Simulation summary

We ran r²SCAN+rVV10 on the reaction C5HF6O2* + H2O → Hhfac + OH* at a full inhibitor layer of hexafluoroacetylacetone (enol) (bound by Hhfac → C5HO2F6* + ½ H2; 2.0 per nm²) on bare W(110) (1.48 nm² cell) and found that its d_TS(H–O) of the bond formed in the reaction is 1.09 Å, its O–H separation at the saddle point for the bond that breaks is 1.42 Å, its O-W interatomic distance at the TS geometry (min. of 4 bonds broken in the reaction) is 2.13 Å, its longest of the 4 scissile O–W bond lengths in the TS geometry is 2.25 Å, its C-W interatomic distance at the TS geometry (min. of 4 bonds broken in the reaction) is 2.18 Å and its longest of the 4 scissile C–W bond lengths in the TS geometry is 2.50 Å.
When the reaction O-H* + RuO4 → O-RuO3(OH)* on amorphous WO3 with 4.1 OH/nm² (model of the native oxide on W) (1.46 nm² cell) is calculated with r²SCAN+rVV10 (remark: one patch of a glass that a learned potential made), the d_TS(H–O) of the bond formed in the reaction is 1.09 Å, the d_TS(Ru–O) of the bond formed in the reaction is 2.43 Å, the O–H separation at the saddle point for the bond that breaks is 1.38 Å and the lower bound on the imaginary frequency along the reaction coordinate at the transition state is 573 cm-1.
We ran r²SCAN+rVV10 on the reaction O-H* + SiMe(OMe)3 → O-SiMe(OMe)2* + MeOH (first ligand exchange) on low-cristobalite SiO2(101) with 4.9 single silanol groups per square nanometre (1.63 nm² cell) and found that its distance between H and O at the transition state, the shorter of two bonds the reaction forms is 1.21 Å, its distance between H and O at the transition state, the longer of two bonds the reaction forms is 1.29 Å, its transition-state interatomic distance of the Si–O bond made in the reaction is 1.70 Å, its TS bond length of the shorter of the two O–H bonds that are cleaved is 1.14 Å, its R(O-H) in the transition-state geometry, longer of the two bonds broken is 1.19 Å and its R(Si-O) in the transition-state geometry, bond broken is 1.81 Å.
When the reaction C3H9OSi* + H2O → C3H10OSi + OH* at a full inhibitor layer of (dimethylamino)trimethylsilane (bound by SiMe3(NMe2) + H* → SiC3H9* + C2H7N; 2.5 per nm²) on amorphous HfO2 with 6.7 OH per nm² (1.19 nm² cell) is calculated with r²SCAN+rVV10 (remark: one patch of a glass that a learned potential made), the d_TS(H–O) of the bond formed in the reaction is 1.13 Å, the d_TS(O–Hf) of the bond formed in the reaction is 2.08 Å, the O–H separation at the saddle point for the bond that breaks is 1.27 Å, the O–Hf separation at the saddle point for the bond that breaks is 2.43 Å, the lower bound on the imaginary frequency along the reaction coordinate at the transition state is 269 cm-1 and the ZPE contribution to the energy of the transition state measured from the separated reactants is 0.01 eV.
We ran r²SCAN+rVV10 on the reaction O-H* + Hf(NO3)4 → O-Hf(NO3)3* + HNO3 on hydroxylated monoclinic ZrO2(-111), with 4.5 bridging OH per nm² (1.33 nm² cell) (remark: the saddle may be that of another motion) and found that its d_TS(H–O) of the bond formed in the reaction is 0.99 Å, its d_TS(Hf–O) of the bond formed in the reaction is 1.90 Å, its O–H separation at the saddle point for the bond that breaks is 2.58 Å and its lower bound on the imaginary frequency along the reaction coordinate at the transition state is 26 cm-1.
When the reaction butanal → C4H7O* + H* (as an enolate) on OH-covered Cu2O(100) (5.6 bridging OH per nm²), a model for native Cu oxide (1.43 nm² cell) is calculated with r²SCAN+rVV10, the d_TS(H–O) of the bond formed in the reaction is 1.02 Å, the d_TS(O–Cu) of the bond formed in the reaction is 2.02 Å, the C–H separation at the saddle point for the bond that breaks is 1.83 Å and the lower bound on the imaginary frequency along the reaction coordinate at the transition state is 114 cm-1.
We ran r²SCAN+rVV10 on the reaction N-H* + Si(OEt)4 → N-Si(OEt)3* + EtOH (first ligand exchange) on beta-Si3N4 (0001) surface, 6.0 NH2/nm² + 6.0 NH/nm² (1.50 nm² cell) and found that its transition-state interatomic distance of the H–O bond made in the reaction is 1.36 Å, its transition-state interatomic distance of the Si–N bond made in the reaction is 1.81 Å, its R(N-H) in the transition-state geometry, bond broken is 1.16 Å, its R(Si-O) in the transition-state geometry, bond broken is 2.24 Å and its ν_i(TS), lower bound is 559 cm-1.
When the reaction O-H* + RuO4 → O-RuO3(OH)* on non-crystalline TiO2 with 4.1 surface OH groups per square nanometer (1.46 nm² cell) is calculated with r²SCAN+rVV10 (remark: one patch of a glass that a learned potential made), the d_TS(H–O) of the bond formed in the reaction is 1.17 Å, the d_TS(Ru–O) of the bond formed in the reaction is 2.15 Å, the O–H separation at the saddle point for the bond that breaks is 1.25 Å, the lower bound on the imaginary frequency along the reaction coordinate at the transition state is 1297 cm-1 and the ZPE contribution to the energy of the transition state measured from the separated reactants is -0.05 eV.
We ran r²SCAN+rVV10 on the reaction OH* + Hacac → acac* + H2O (Hacac = acetylacetone (enol)) on non-crystalline Al2O3 with 7.2 surface OH groups per square nanometer (1.11 nm² cell) (remark: one patch of a glass that a learned potential made; the slab has a lower form) and found that its d_TS(H–O) of the bond formed in the reaction is 0.99 Å, its d_TS(Al–O) of the bond formed in the reaction is 2.44 Å, its O–H separation at the saddle point for the bond that breaks is 1.65 Å, its Al–O separation at the saddle point for the bond that breaks is 1.91 Å, its lower bound on the imaginary frequency along the reaction coordinate at the transition state is 148 cm-1 and its ZPE contribution to the energy of the transition state measured from the separated reactants is 0.07 eV.
We ran r²SCAN+rVV10 on the reaction C11H19O2* + H2O → Hthd + OH* at a full inhibitor layer of 2,2,6,6-tetramethyl-3,5-heptanedione (enol) (bound by Hthd → C11H19O2* + ½ H2; 1.3 per nm²) on Cu (111), bare (1.48 nm² cell) and found that its d_TS(H–O) of the bond formed in the reaction is 1.17 Å, its O–H separation at the saddle point for the bond that breaks is 1.23 Å, its O-Cu interatomic distance at the TS geometry (min. of 5 bonds broken in the reaction) is 2.01 Å, its longest of the 5 scissile O–Cu bond lengths in the TS geometry is 3.47 Å, its lower bound on the imaginary frequency along the reaction coordinate at the transition state is 386 cm-1 and its ZPE contribution to the energy of the transition state measured from the separated reactants is 0.00 eV.
We ran r²SCAN+rVV10 on the reaction C2H3O2* + H2 → AcOH + H* at a full inhibitor layer of acetic acid (bound by AcOH + OH* → C2H3O2* + H2O; 3.9 per nm²) on amorphous Ta2O5 with 4.7 OH per nm² (1.27 nm² cell) (remark: one patch of a glass that a learned potential made; the reference surface relaxed to a lower form; the slab has a lower form) and found that its d_TS(H–O) of the bond formed in the reaction is 1.16 Å, its d_TS(H–Ta) of the bond formed in the reaction is 1.96 Å, its H-H separation in the transition state, bond broken in the reaction is 1.08 Å, its C–Ta separation at the saddle point for the bond that breaks is 3.08 Å, its shorter of the two scissile oxygen–tantalum bond distances at the transition state is 2.10 Å and its longer of the two scissile O–Ta bond lengths in the TS geometry is 3.36 Å.